crystal	system	theory	result
the first transition state in the aqueous cleavage of the Si-O bond of Si-OH at a corner of the cage Si4O6, whose other corners bear H (a cluster model of SiO2) by HF2⁻	3 further explicit waters, etchant at 1 mol/L, associative path; at this point: Si-F forms and H transfer	B3LYP-D4/C-PCM	Si-O distance (bond to the leaving group) 1.606 Å; magnitude of the imaginary frequency 182 cm-1; Si-F distance (forming bond) 2.209 Å; angle between the forming bond and the bond to the leaving group 83 degrees
the product complex of the gas-phase silylation Al(CH3CH(CH3)O)(CH3)2 + Si2H6 → Al(SiH3)(CH3)2 + SiH3OCH(CH3)2	singlet	ωB97X-D3(BJ)	Si-O distance (bond that the reaction forms) 1.69 Å; Si-O Mayer bond order (bond that the reaction forms) 0.89
the intermediate in the aqueous cleavage of the Si-O bond of Si(OH)3-OSi(OH)3 (a cluster model of SiO2) by F⁻	2 further explicit waters, etchant at 1 mol/L, associative path; at this point: adduct	B3LYP-D4/C-PCM	Si-O distance (bond to the leaving group) 1.714 Å; Si-F distance (new bond) 1.755 Å; angle between the new bond and the bond to the leaving group 178 degrees
second intermediate in the aqueous cleavage of the Si-O bond of SiF3-OSi(NH2)3 (a cluster model of silicon oxynitride) by HF	3 further explicit waters, etchant at 1 mol/L, associative path; at this point: adduct	B3LYP-D4/C-PCM	Si-O distance (bond to the leaving group) 1.660 Å
the intermediate in the aqueous cleavage of the Si-O bond of Si(OH)3-OAl(OH)2(H2O) (a cluster model of a silicate of Al) by F⁻	3 further explicit waters, etchant at 1 mol/L, associative path; at this point: adduct	B3LYP-D4/C-PCM	Si-O distance (bond to the leaving group) 1.845 Å; Si-F distance (new bond) 1.725 Å; angle between the new bond and the bond to the leaving group 177 degrees
the intermediate in the aqueous cleavage of the Si-O bond of Si(OH)3-OSi(OH)3 (a cluster model of SiO2) by two HF	3 further explicit waters, etchant at 1 mol/L, its parts already together, associative path; at this point: adduct	B3LYP-D4/C-PCM	Si-O distance (bond to the leaving group) 1.717 Å; Si-F distance (new bond) 1.737 Å; angle between the new bond and the bond to the leaving group 178 degrees
second transition state in the aqueous cleavage of the Si-O bond of Si(OH)3-OSiH3 (a cluster model of SiO2) by HF with H3PO4	3 further explicit waters, etchant at 1 mol/L, its parts already together, associative path; at this point: H transfer	B3LYP-D4/C-PCM	Si-O distance (bond to the leaving group) 1.830 Å; magnitude of the imaginary frequency 594 cm-1
the intermediate in the aqueous cleavage of the Si-O bond of Si(NH2)2(OH)-OSiH3 (a cluster model of silicon oxynitride) by OH⁻	3 further explicit waters, etchant at 1 mol/L, associative path; at this point: adduct	B3LYP-D4/C-PCM	Si-O distance (bond to the leaving group) 1.811 Å